Simulation summary

When interstitial Ru (Ru_i) in iridium oxide [P42/mnm] is calculated with r²SCAN (remark: not checked against measurements), the dissolution energy of Ru, referenced to bulk Ru is 4.56 eV. When an Al-on-C substitution (AlC) in tantalum hemicarbide [P-3m1] is calculated with RPBE on r2SCAN geometries (remark: not checked against measurements), the Al impurity formation energy, referenced to bulk Al and diamond is 6.41 eV. We ran PBEsol on r2SCAN geometries on an excess Al atom in non-crystalline HfSiO4 (charge +3, Fermi level at mid-gap, mean over cells' lowest sites) (remark: not checked against measurements; a learned potential made the glass) and found that its E_sol (ref. bulk Al) is -2.21 eV and its solution energy relative to a free Al atom is -6.02 eV. When interstitial Cu in a-SiCN:H with 39 at.% H (charge -1, Fermi level at mid-gap, mean over cells' lowest sites) is calculated with HSE06 on r2SCAN geometries (remark: not checked against measurements; the glass is a bond-switching model), the solution energy relative to a free Cu atom is -1.23 eV. When an extra Na atom in phosphosilicate glass with one P to eight Si (charge +1, Fermi level at mid-gap, mean over cells' lowest sites) is calculated with r2SCAN+rVV10 on r2SCAN geometries (remark: not checked against measurements; the glass is a bond-switching model), the E_sol (ref. bulk Na) is -2.20 eV and the solution energy relative to a free Na atom is -3.33 eV. We ran PBEsol on r2SCAN geometries on one Ge interstitial in FSG (SiOF) with 7% F (charge +1, Fermi level at mid-gap, mean over cells' lowest sites) (remark: not checked against measurements; the glass is a bond-switching model) and found that its E_sol (ref. bulk Ge) is 2.98 eV and its solution energy relative to a free Ge atom is -1.17 eV. When an excess Ru atom in non-crystalline Al2SiO5 (charge +1, Fermi level at mid-gap, mean over cells' lowest sites) is calculated with DD-PBE0 on r2SCAN geometries (remark: not checked against measurements; a learned potential made the glass), the solution energy relative to a free Ru atom is -2.52 eV. We ran PBEsol on r2SCAN geometries on a Ga-on-Sc substitution (GaSc) in scandium trialuminide [Pm-3m] (rich limits set by the pure elements or spontaneous vacancies, ignoring other compounds) (remark: not checked against measurements) and found that its dissolution energy of Ga from bulk Ga (Al-rich) is 0.81 eV and its dissolution energy of Ga from bulk Ga (Sc-rich) is 2.70 eV.